{"formula": "HfZrO4 (HZO)", "sg": "Pc", "case": "nitrogen-yttrium pair (NO–YHf), polar orthorhombic phase, Hf and Zr in alternate (001) planes, charge +3, spin 1/2, on the O site with 2 Hf and 1 Zr at a mean 2.11 Å, about C1 symmetry, nucleus: N with 2 O at 1.33 to 1.35 Å, 2 Zr at 2.26 to 2.74 Å and 1 Y at 2.34 Å, part of the defect and with the most spin", "xc": "DFT-HSE06", "smallest-magnitude principal value of the ¹⁴N hyperfine tensor [MHz]": -2.85, "¹⁴N HFC principal value A_ii (second largest in magnitude) [MHz]": -4.46, "principal ¹⁴N hyperfine coupling constant of largest magnitude [MHz]": 98.7, "core-polarization contribution to the ¹⁴N isotropic hyperfine coupling constant [MHz]": -33.5}
{"formula": "Ga dangling bond (backed by two As and one O) with Si in place of the Ga near the interface of Al2O3 on Ga-terminated GaAs(001)", "case": "in GaAs, 0.5 Å from the lower cation-terminated GaAs(001)/Al2O3 interface (no. 2)", "xc": "DFT-HSE06", "remark": "one site in one model; this method missed its lab check", "Fermi contact coupling of 29Si at the atom carrying the most spin, charge state -1 [MHz]": -58.1}
{"formula": "amorphous ternary oxide containing indium and gallium in a mole ratio of 1 to 2", "case": "Ga atom (bonded to 5 O; 3.65 Å from the defect) at interstitial H (charge +1; as a hydroxyl; nearest metals Ga at 2.4 Å, In at 2.8 Å, Ga at 2.8 Å, In at 3.0 Å and Ga at 3.1 Å)", "xc": "DFT-r2SCAN", "remark": "such values missed their lab check; a learned potential made the glass", "⁷¹Ga C_Q [MHz]": 18.3, "quadrupolar asymmetry": 0.43}
{"formula": "otherwise hydrogen-terminated Ge(001) 2x1 surface", "case": "reaction Br* + H* → HBr(g) (recombinative desorption) at facing atoms of two dimer rows (Ge-Br and Ge-H), cell cross-section 2.56 nm² parallel to the surface", "xc": "HSE06-D3(BJ)//r²SCAN+rVV10", "remark": "not checked against measurements; its electronic state is in doubt", "energy change of reaction, final state = separated products [eV]": 2.65, "reaction energy with products still adsorbed [eV]": 2.28, "desorption energy of the gaseous product [eV]": 0.37}
{"formula": "amorphous ternary oxide containing indium and gallium in a mole ratio of 1 to 1", "case": "In atom (with a share of the trapped electrons; neighbours O at 2.24, 2.25, 2.29, 2.31 and 2.61 Å; nearest metal Ga at 3.15 Å; 1.74 Å from the defect) at an O vacancy (charge 0; the missing O was bonded to 3 In and 1 Ga; nearest metals In at 1.7 Å, In at 2.0 Å, In at 2.4 Å, Ga at 2.4 Å and Ga at 3.4 Å)", "xc": "DFT-r2SCAN", "remark": "not checked against measurements; a learned potential made the glass; with the core hole its sign may differ", "initial-state In 1s binding energy relative to the average for indium in the defect-free film [eV]": 0.29, "initial-state chemical shift of the In 1s XPS binding energy from the same atom's defect-free value [eV]": 0.09}
{"formula": "Ru substituting for Cu at the (211) twin boundary in θ-CuAl2", "case": "one solute atom per 0.74 nm²", "xc": "DFT-r2SCAN", "remark": "not checked against measurements", "segregation energy at the most stable site, relative to a substitutional site in bulk CuAl2 (negative = favorable segregation) [eV]": -0.36}
{"formula": "amorphous Nb2O5", "case": "one H2O molecule, at one cell's bottleneck, centred 1.93 Å from the nearest atom of the undisturbed glass, closest contact H to O 1.69 Å", "xc": "r²SCAN+rVV10", "remark": "a learned potential made the glass; for the intact gas, which may also react with the glass", "hopping distance for the barrier crossing [Å]": 0.7, "max net atomic shift over the hop (glass atoms only) [Å]": 0.2, "diffusion barrier of that individual hop from its less stable site, with coarser settings [eV]": 0.04, "single-hop migration barrier from the deeper site (coarser settings) [eV]": 0.05}
{"formula": "ZB gallium arsenide", "case": "silicon-hydrogen pair (Si_{Ga}–H_{i}), charge +1, spin 1/2, about C3v symmetry, nucleus: As with 4 Ga at 2.43 to 2.46 Å, 3.66 Å from the atom with the most spin, mean of 3 alike", "xc": "DFT-HSE06", "remark": "this charge is never the stable one; the isotropic part lacks core polarization; in a test radical the isotropic part was over 25% off the all-electron value", "smallest-magnitude principal value of the ⁷⁵As hyperfine tensor [MHz]": 36.8, "⁷⁵As hyperfine principal component A_2 (ordered by magnitude) [MHz]": 38.4, "⁷⁵As principal hyperfine coupling constant of largest magnitude [MHz]": 56.8}